Calculations on the etch step O3(g) → 3 O (each on 3 Ti) (O3 breaking its O-O bond) on bare TiN(111), ending in Ti (0.93 nm² cell) with rev-vdW-DF2//r2SCAN+rVV10 (remark: not checked against measurements; its electronic state is in doubt; r2SCAN+rVV10's magnetism here may be an artefact) yield an energy of the product relative to the separated reactants of -17.00 eV.